Computed values

compound; space group; case; method; remark; result
β-Ga₂O₃; -; Li dopant on a Ga site complexed with an O vacancy defect, in its lowest form at each charge; HSE06; "the supercell may bias an open shell's anisotropy; not checked against measurements"; "strain derivative of the defect formation energy, dE_f/dε, for biaxial tension in the (001) plane, q = +1, EF at the VBM -79 meV/%; linear coefficient of E_f(ε) for uniaxial stress in the [100] direction, ε > 0 in tension, charge state +1, εF at the VBM -3 meV/%"
α-quartz GeO₂; -; germanium–oxygen divacancy, in its lowest form at each charge; HSEsol; "the supercell may bias an open shell's anisotropy; not checked against measurements"; "strain derivative of the defect formation energy, dE_f/dε, for biaxial tension in the (001) plane, q = +1, EF at the VBM 113 meV/%; rate of change of the formation energy with uniaxial-stress tensile strain along [100], q = +1, Fermi energy at the valence band edge, lowest value over orientations -41 meV/%; strain coefficient of the formation energy (tension positive) for uniaxial loading along [100] with free lateral relaxation, most positive over orientations, charge +1, Fermi level at EV 145 meV/%"
monoclinic ZnGaInO₄; P2/m, no. 10; Cr dopant on a Ga site, with its cations ordered, in its lowest form at each charge; DD-r2SCAN; "the supercell may bias an open shell's anisotropy; not checked against measurements"; "strain derivative of the defect formation energy, dE_f/dε, for biaxial tension in the (001) plane, q = +1, EF at the VBM 66 meV/%; linear coefficient of E_f(ε) for uniaxial stress in the [100] direction, ε > 0 in tension, charge state +1, εF at the VBM 10 meV/%"
monoclinic HfO₂; -; W dopant on a Hf site complexed with an O vacancy defect, in its lowest form at each charge; DD-r2SCAN; "the supercell may bias an open shell's anisotropy; not checked against measurements"; "strain derivative of the defect formation energy, dE_f/dε, for biaxial tension in the (001) plane, q = +1, EF at the VBM 129 meV/%; linear coefficient of E_f(ε) for uniaxial stress in the [100] direction, ε > 0 in tension, charge state +1, εF at the VBM 63 meV/%"
α-quartz SiO2; P3221; N on O's site, in its lowest form at each charge; HSE06; not checked against measurements; "strain derivative of the defect formation energy, dE_f/dε, for biaxial tension in the (001) plane, q = -1, EF at the VBM -20 meV/%; rate of change of the formation energy with uniaxial-stress tensile strain along [100], q = -1, Fermi energy at the valence band edge, lowest value over orientations -17 meV/%; strain coefficient of the formation energy (tension positive) for uniaxial loading along [100] with free lateral relaxation, most positive over orientations, charge -1, Fermi level at EV -5 meV/%"
α-Al2O3; R-3c; Mn on Al's site, in its lowest form at each charge; r²SCAN; "the supercell may bias an open shell's anisotropy; not checked against measurements"; "strain derivative of the formation energy in charge state 0 under tensile biaxial strain in the (001) plane -107 meV/%; strain sensitivity of the defect formation energy under [100] uniaxial tensile stress, signed minimum over orientations (q = 0) -62 meV/%; strain sensitivity of the defect formation energy under [100] uniaxial tensile stress, signed maximum over orientations (q = 0) -10 meV/%"
rock-salt MgO; -; Zr dopant on a Mg site, in its lowest form at each charge; DD-r2SCAN; "the supercell may bias an open shell's anisotropy; not checked against measurements"; "biaxial strain coefficient of the defect formation energy ((001) plane, tensile positive), lowest value over all orientations, charge state 0 -185 meV/%; maximum dE_f/dε over defect orientations for biaxial tensile strain in the (001) plane, charge state 0 -137 meV/%; strain sensitivity of the defect formation energy under [110] uniaxial tensile stress, signed minimum over orientations (q = 0) -87 meV/%; strain sensitivity of the defect formation energy under [110] uniaxial tensile stress, signed maximum over orientations (q = 0) -64 meV/%"
sinoite (Si₂N₂O); -; N on the O site, in its lowest form at each charge; DD-r2SCAN; "the supercell may bias an open shell's anisotropy; not checked against measurements"; "strain derivative of the defect formation energy, dE_f/dε, for biaxial tension in the (001) plane, q = +1, EF at the VBM -38 meV/%; linear coefficient of E_f(ε) for uniaxial stress in the [100] direction, ε > 0 in tension, charge state +1, εF at the VBM 7 meV/%"